Simulation summary

When Ge substituting for P at the (110) antiphase boundary in gallium(III) phosphide (GaP) (space group F-43m) (laterally shifted from the ideal geometry, q = -1, referenced to the corresponding bulk site) is calculated with PBEsol on rescaled r2SCAN geometries (VASP) (remark: not checked against measurements; the reference site may not be converged), the site energy at 1.0 Å from the fault center with 1 P and 3 Ga neighbors is -0.346 eV and the E_seg (2.9 Å from the fault midplane, coordinated by 4 Ga) is 0.082 eV.
We ran r2SCAN (VASP) on Sb on Ge's site at the intrinsic stacking fault on (111) in Ge (space group Fd-3m) (charge +1, relative to its site in the bulk) (remark: not checked against measurements) and found that its site energy ΔE in a hexagonal (ABA) stacking environment, 0.4 Å from the central plane of the planar defect is -0.068 eV, its site energy ΔE in a hexagonal (ABA) stacking environment, 2.9 Å from the central plane of the planar defect is -0.044 eV, its E_site at d = 3.7 Å from the fault center (cubic layer) is -0.022 eV and its E_site at d = 10.3 Å from the fault center (cubic layer) is 0.000 eV.